Simulation summary

Compound  Symmetry  Case  Method  Remark  Isotropic ²⁹Si hyperfine coupling a [MHz]  Axial ²⁹Si hyperfine coupling b (A∥ = a + 2b) [MHz]
diamond cubic Si  Fd-3m  substitutional C impurity paired with interstitial Cr (C_Si–Cr_i), charge 0, spin 2, about Cs symmetry, nucleus: Si with 4 Si at 2.35 to 2.38 Å, 5.02 Å from the atom with the most spin, mean of 2 alike  DD-PBE0 on HSE06 geometries  the isotropic part lacks core polarization  -5.87  -0.45